Computed values

Formula, Symmetry, System, Theory, Result
Y2Ni2Te, P-6m2, -2% biaxial strain in the (0001) plane, DFT (r2SCAN), lattice parameter a 3.944 Å; unit-cell edge length c 8.053 Å; density ρ 6.473 g/cm³; mean distance to the closest neighbouring atom 2.714 Å; minimum first-shell distance around Te 3.150 Å; largest Te–ligand distance in the first coordination shell 3.150 Å
AsSeCl, "P63mc, #186", -, rev-vdW-DF2, bulk modulus B 29 GPa
CaCuAl, "P-6m2, #187", -, mBEEF, D(E) averaged from about 0.2 eV below to about 0.2 eV above E_F 0.588 states/eV per atom; mean Fermi speed 6.720 10⁵ m/s; ΔE (vs. P-62m phase) 49.85 meV per atom
ordered Mg0.5Cd0.25Zn0.25O, "I-42m, #121", -, hybrid DFT (HSE06), bulk modulus B 124 GPa